Calculated properties

hybrid DFT (HSE06) gives triclinic C₄H₁₂F₄O₂Te₂Ge₂ in P1̄ (under 4.5 GPa) a calculated E_gap of 4.11 eV.

MS-PBEl predicts that rhombohedral Pd₂PtNi₃ in R3̄m has a near-Fermi-level density of states (DOS, window half-width ≈ 0.4 eV) of 0.792 states/eV per atom, a spin polarisation near the Fermi level of -46.19 % and a largest single-site spin moment (m_max) of 1.000 μB.

DFT (PBEsol) gives MnNi2Li in Fm-3m a volume per atom of 11.0 Å³ per atom.

DFT (r2SCAN) gives Y2Sc2BiTe3 in Cmmm a ΔHf of -1.30 eV atom⁻¹.